Simulation summary

| crystal | space group | system | theory | remark | result |
|---|---|---|---|---|---|
| CuZr₂Ge₄ | Cmcm, #63 | crystal structure from r2SCAN, cell edges c, a, b in order of increasing length | PBEsol + Boltzmann transport with a constant mean free path | the same calculation in r2SCAN missed its lab check; so anisotropic that a polycrystal's value can lie far from the mean | apparent carrier density from the size of the mean Hall coefficient at 295 K 0.725 ×10²² cm⁻³; Hall mobility at 295 K per nm of mean free path 3.67 cm²/(V s) |
| clean NiAl(110) slab | - | O atom (bonded to H and C, and to Al of the surface) of intact adsorbed iPrOH, coverage = 1.08/nm2 | RPBE ΔSCF on r²SCAN+rVV10 geometries | its lab check passed, but had no case like this | core-level O 1s binding energy (from the Fermi level, calibrated to one measured line) 533.59 eV |
| the reaction NH3* + I* → NH2* + HI* on Si-terminated TaSi2(10-12) | - | - | optB88-vdW//rev-vdW-DF2 | not checked against measurements; the surface itself rearranges | reaction energy (each species adsorbed separately) 0.93 eV |
| 5-layer stack of BN in Ab Bc Cb Ac Ca stacking | - | stacking listed bottom to top, anions in uppercase | r²SCAN+rVV10 | not checked against measurements | valence band maximum relative to the vacuum above (at 0.95 of the way from Γ to K) -6.095 eV; share of the valence band maximum on layer 1 from the bottom 0.00 %; share of the valence band maximum on layer 2 from the bottom 0.00 %; share of the valence band maximum on layer 3 from the bottom 1 %; share of the valence band maximum on layer 4 from the bottom 38 %; share of the valence band maximum on layer 5 from the bottom 61 % |
| the gas-phase dissociative electron attachment e⁻ + YOCl → YO + Cl⁻ | - | - | B2GP-PLYP-D3(BJ)//ωB97X-D3(BJ) | not checked against measurements | thermochemical threshold energy at 0 K 1.16 eV |
| Cu(111) (clean surface) | - | reaction MoO2Cl2 → MoO2Cl* + Cl*, 10 Pa gas pressure, 0.88 nm² cell | transition-state theory on optB88-vdW//r²SCAN+rVV10 | r2SCAN+rVV10 missed its lab check on sticking probabilities; the product can fall back, so it assumes a further step that takes 1 s | log10 of the net rate per site in s⁻¹, ignoring competing reactions (150 °C) 1.3; log10 of the net rate per site in s⁻¹, ignoring competing reactions (250 °C) -1.5; log10 of the net rate per site in s⁻¹, ignoring competing reactions (350 °C) -3.3; log10 of the net rate per site in s⁻¹, ignoring competing reactions (450 °C) -4.6 |
| LuSi | Cmcm | Lu on Si's site paired with one Si vacancy | r2SCAN meta-GGA | this method missed its lab check on diffusion in compounds | effective formation energy (stoichiometric crystal at 300 °C) 5.13 eV |
| Si dangling bond with back-bonds to two Si and one Ge near the interface between the HfO₂/SiO₂ bilayer and Si₀.₅Ge₀.₅(001) pseudomorphic to Si | - | 0.6 Å into the Si0.5Ge0.5 from interface 4, the lower (001) face of Si0.5Ge0.5 against SiO2, total charge 0, reaction: Si• + H2 → Si-H + H | r²SCAN+rVV10 | one path at one site in one model; the released atom ends up bonded, not free; the products have a lower arrangement; the same calculation in HSE06 missed its lab check | energy of the final state relative to the neutral dangling bond alone and H2 in the gas 0.41 eV |